DFT results

C interstitial near the SiO2/4H-SiC(1-100) interface, interface 2, site 6.2 Å inside 4H-SiC, bonding (1C, 2Si) at +2 and 4Si at -2 | HISS (remark: one site in one model; the same calculation in HSE06 missed its lab check) | (+2/+1) charge transition level above the VBM of 4H-SiC: 0.97 eV | (+1/0) charge transition level above the VBM of 4H-SiC: 1.72 eV